DFT results

bare Ru(0001), reaction RuCpEt(CO)2 → C9H9O2Ru* + H* (by C-H scission; RuCpEt(CO)2 = dicarbonyl(cyclopentadienyl)(ethyl)ruthenium) at a full inhibitor layer of aniline (bound by aniline → C6H6N* + ½ H2; 1.9 per nm²), 1.57 nm² cell
functional: r²SCAN+rVV10
remark: not checked against measurements; a higher saddle may lie on the way; an unconfirmed saddle
TS energy relative to separated reactants: -1.44 eV
activation energy Ea referenced to the adsorbed state: 0.50 eV
shift of the transition-state energy by the inhibitor, inhibited less uninhibited surface, each at its best site: 1.60 eV

non-crystalline SiO2, reaction Si-O + NH3 → Si-NH2 + H-O of one molecule with one Si-O bond, 3 typical bonds, averaged
functional: rev-vdW-DF2 on r²SCAN+rVV10 geometries
remark: barely checked against measurements; a learned potential made the glass; probably about 0.2 eV too low, to judge by coupled cluster on molecules
E(TS) − E(free molecule) − E(empty glass): 1.62 eV

a-Si3N4 with 4.3 NH2/nm² and 4.3 NH/nm², reaction N-H* + MoO2Cl2 → N-MoO2Cl* + HCl at a full inhibitor layer of pivalic acid (bound by tBuCOOH + NH2* → C5H9O2* + NH3; 3.4 per nm²), less one molecule per cell,, A = 1.16 nm² per cell
functional: optB88-vdW//r²SCAN+rVV10
remark: not checked against measurements; its edge-sharing tetrahedra may be unusually reactive; one patch of a glass that a learned potential made; the slab has a lower form
TS energy relative to separated reactants: 0.33 eV
activation energy Ea referenced to the adsorbed state: 1.43 eV
reaction energy to the adsorbed products, relative to the separated reactants: 0.12 eV
reaction energy from the separated reactants to the separated products: 0.09 eV

clean (110) facet of W, reaction Zr(NMe2)4 → Zr(NMe2)3* + NMe2* (Zr(NMe2)4 = tetrakis(dimethylamido)zirconium) at a full inhibitor layer of (dimethylamino)trimethylsilane (bound by SiMe3(NMe2) → SiC5H14N* + ½ H2; 2.0 per nm²), A = 1.48 nm² per cell
functional: optB88-vdW//r²SCAN+rVV10
remark: not checked against measurements; other bonds change too; the inhibitors move aside, over an unknown barrier
TS energy relative to separated reactants: 0.79 eV
activation energy Ea referenced to the adsorbed state: 1.70 eV
shift of the transition-state energy by the inhibitor, inhibited less uninhibited surface, each at its best site: 3.91 eV
reaction energy to the adsorbed products, relative to the separated reactants: 0.01 eV

amorphous Al2O3 with 7.2 OH per nm², reaction [C2H3O2]* + AlMe3 → Me* + [C2H3O2]AlMe2* (AlMe3 = trimethylaluminium) at a full inhibitor layer of acetic acid (bound by AcOH + OH* → C2H3O2* + H2O; 5.4 per nm²), 1.11 nm² cell
functional: optB88-vdW//r²SCAN+rVV10
remark: not checked against measurements; from a constrained structure, not a true saddle; one patch of a glass that a learned potential made; the reference layer relaxed to a lower form; the slab has a lower form
TS energy relative to separated reactants: 0.79 eV
activation energy Ea referenced to the adsorbed state: 2.09 eV